Simulation summary

[LAK on r2SCAN geometries] Cl-doped SnO2 (P42/mnm, 1.56% of O sites substituted, 8.6×10²⁰ cm⁻³), periodic neutral dopants on C2v sites, pristine r2SCAN cell, no SOC (remark: the same calculation in HSE06 missed its lab check; another form is close in energy, and other methods may prefer it): EF − EV = 3.258 eV, increase in the optical absorption threshold energy = 1.230 eV, optical (conductivity) effective mass of electrons = 0.387 m0, ħω_p = 1.75 eV
[scalar-relativistic CCSD(T)] C + Tc system (two neutral atoms in free space), lowest-lying state found, measured from the free-atom dissociation limit (remark: not checked against measurements): interaction energy ΔE_int at 1 Å = 28.95 eV, interaction energy ΔE_int at 1.1 Å = 13.62 eV, interaction energy ΔE_int at 1.2 Å = 4.758 eV, interaction energy ΔE_int at 1.3 Å = -0.445 eV, interaction energy ΔE_int at 1.4 Å = -3.436 eV
[HSE] beta-silicon nitride, H on the N site, at the 2c position, 3 × Si at ⟨d⟩ = 1.73 Å, Δμ = 0 for every species exchanged, relative to its elemental phase (remark: not checked against measurements): formation energy for EF in the middle of the band gap = 5.31 eV, energetically most favorable charge state, Fermi level halfway between VBM and CBM = 0.00 e, E_form at the VBM (q = +2) = 1.25 eV, E_form at the VBM (q = 0) = 5.31 eV, E_form at the VBM (q = -2) = 14.05 eV
[r2SCAN with semicore states] a-InGaZnO4 cooled at a rate of 3 × 10¹² K/s, O atom (bonded to 2 In and 2 Zn at 2.03 to 2.21 Å), pristine structure from quench run 5 (remark: such values missed their lab check; a learned potential made the glass): ¹⁷O quadrupole coupling constant (C_Q) = 3.19 MHz
[r²SCAN] cubic Y2O3 in Ia-3, Ti on Y's site, on the 8a site with 6 O neighbours at a mean 2.28 Å (remark: may be far off, from a poor partition): net atomic charge of Ti from Bader analysis, defect charge state +1 = 2.36 e, net atomic charge of Ti from Bader analysis, defect charge state 0 = 2.03 e, net atomic charge of Ti from Bader analysis, defect charge state -1 = 1.62 e
[GGA-PBEsol] gadolinium-doped Al0.75Sc0.25N, rocksalt phase, doping level 12.5% of cation sites, σ = 0, single SQS configuration, Al30Sc12Gd6N48 (remark: the same calculation in HSE06 missed its lab check; 4f levels left out): calculated band gap Eg (counting any defect levels) = 0.85 eV
[rev-vdW-DF2] H loss from SiH3Cl* to give SiH2Cl* and H* on the Si-terminated (111) facet of CoSi2 already carrying 16.1 Si adatoms per nm², surface cell area 1.12 nm² (remark: DFT didn't follow the whole path): TS Si···H distance (bond cleavage) = 1.75 angstrom, rigid-slab imaginary frequency at the first-order saddle point, given as a positive number = 408 cm-1, net QTAIM charge on the adsorbate in the transition state = -0.28 e, zero-point energy correction to the forward activation energy = -0.10 eV
[rev-vdW-DF2] the reaction TiCpCl2* → TiCpCl* + Cl* on N/Ti-terminated TiN(100) (remark: this method puts whole depositions too far uphill): energy change of the surface reaction, each species adsorbed on its own = 0.60 eV